## WS2 (tungsten disulfide), 2D sheet, uniaxial strain εyy = +3.2%, y in-plane and ⊥ shortest lattice vector
DFT (PBEsol) results
ΔE vs. the undeformed cell: 12.63 meV/atom
uniaxial membrane stress (negative in compression): 4.306 N/m

## CuCd (Pm-3m, #221), using the CuZn cell parameters
AM05 results
remark: without LO-TO splitting
highest Γ-point phonon frequency: 269 1/cm

## NbReSi4 (C2/m, #12), (001) biaxial strain, ε = +2.4%
DFT (r2SCAN) results
density of states within about 0.2 eV of the Fermi energy: 0.186 states/eV per atom

## ordered FeS0.25Te0.75 (I4mm, #107)
PBE+D3(BJ) results
formation energy from the elements: -0.15 eV atom⁻¹

## ScInN2 (R-3m), +3.6% biaxial strain in the (0001) plane, other dimensions held
PET-OMat-S (machine-learned potential) results
remark: without LO-TO splitting
highest Γ-point phonon frequency: 502 1/cm

## WTi3O8 (P2/m, #10), [010]–[001] shear strain: +1.5%
DFT (r2SCAN) results
calculated electronic band gap: 0.00 eV

## CdSeMoO6, 2D sheet, both in-plane lattice constants changed by +1.5%
DFT (PBEsol) results
IP: 8.45 eV

## CaPbZr2O6 (P4/mmm)
DFT (PBE) results
mass density: 6.064 g/cm^3
mean distance to the closest neighbouring atom: 2.240 angstrom
lattice constant a: 4.158 angstrom
lattice parameter c: 8.326 angstrom
average of the 6 shortest interatomic distances from the Zr site: 2.080 angstrom

## L11 NiCu, external pressure of 4.5 GPa
MACE-MPA-0 (machine-learned potential) results
remark: without LO-TO splitting
highest Γ-point phonon frequency: 275 1/cm

## K2NiF4-type barium orthoplumbate, [001]–[110] shear strain: +1.8%
DFT (PBE) results
calculated Eg^dir: 1.595 eV

## rocksalt silver bromide, (111) biaxial strain, ε = +0.5%
AM05 results
min. optical phonon freq. at Γ (imag. as negative): 81.17 1/cm

## Ti3AlN (Pm-3m), -3% uniaxial strain along [110]
DFT (PBE) results
remark: without LO-TO splitting
highest Γ-point phonon frequency: 666 1/cm